Computed values

* monoclinic ScZr2Au6 (C2/m): PET-MAD-S 1.6 (machine-learned potential) lowest optical phonon at the zone centre (negative if imaginary) 32.43 cm⁻¹
* monoclinic Ba2AlGa3Se8 (Pm): r²SCAN bulk modulus 30 GPa
* Ti2Co3Si (P63/mmc): optB88-vdW (remark: doubtful: it includes the strain energy of another functional's geometry) energy of formation -0.6 eV per atom
* trigonal Sc2Ni6Si (0001) (P-3m1), 5.3 Å film: r²SCAN mean distance to the nearest neighbour 2.336 Å, distance between the film's outermost nuclei 3.340 Å, shortest distance between two atoms 2.235 Å
* orthorhombic MgCu2SiS2Se2 (110) (Fmm2), 11.0 Å film: BEEF-vdW (remark: doubtful: it includes the strain energy of another functional's geometry) surface energy 0.6 J/m²
* cubic AgGa7 (Fm-3m), Ag_Ga^{0} (next to 2 Ag and 10 Ga), 32-atom cell, Ga-rich: GGA-PBEsol (remark: doubtful) defect formation energy -0.4 eV
* trigonal Zr3CrAl2C2 (P3m1), Fe_Cr, 1 in 4: HSE03 density of states within about 0.4 eV of the Fermi level 0.317 states/eV per atom, spin polarisation near the Fermi level 6.79 %, net spin moment of the cell 10.05 μB, largest spin moment on one atom 3.301 μB
* hexagonal WCo (P6_3/mmc), Ir_Co, 1 in 18: r²SCAN lattice constant a 4.815 Å, lattice constant c 7.763 Å, mean distance from the doped site to its 12 nearest neighbours 2.648 Å, change in volume per atom 1.161 %
* HfTi2Al2, (100) film, about 7 Å thick (on the ordered crystal's own axes): LDA density of states within about 0.2 eV of the Fermi level 1.315 states/eV per atom
* orthorhombic La2NTe (Cccm), Se_Te, 1 in 8: GGA-PBEsol density of states within about 0.4 eV of the Fermi level 0.543 states/eV per atom
* tetragonal LaIrRhSnP (P4/nmm): r²SCAN density of states within about 0.4 eV of the Fermi level 0.424 states/eV per atom
* orthorhombic Ta2Ti3WRu6 (Immm): PET-OMat-S (machine-learned potential) energy of formation -0.4 eV per atom